Crystal  System  Functional  Mean bond length from Mn to the ligand's O on N [Å]  Mean coordination bond length ⟨Mn–N(amine)⟩ [Å]  Mean bond length ⟨Mn–O_w⟩ [Å]  no. of H-bonds donated to outer H₂O  Number of H-bonds accepted by the solute from the outer waters
Mn(NH₂OH)₂(H₂O)₄²⁺ (aq)  octahedral, sextet, ligand bound by 1 O on N and 1 amine N, protonated at O on N and amine N; ligand, in any protonation state: hydroxylamine  B3LYP-D4/C-PCM with 12 explicit outer waters  2.225  2.319  2.227  10  4